[DD-RSH-CAM] Pb2ZrTiO6 (PZT 50/50) (R3m, no. 160), interstitial ruthenium (Ru(i)) (remark: this charge state isn't settled): distance from the Ru atom to its nearest neighbour, O (charge +6) = 1.86 Å, distance from the Ru atom to its nearest neighbour, O (charge +5) = 1.89 Å, distance from the Ru atom to its nearest neighbour, O (charge +4) = 1.90 Å, distance from the Ru atom to its nearest neighbour, O (charge +3) = 2.01 Å, distance from the Ru atom to its nearest neighbour, O (charge +2) = 2.09 Å, distance from the Ru atom to its nearest neighbour, O (charge +1) = 2.11 Å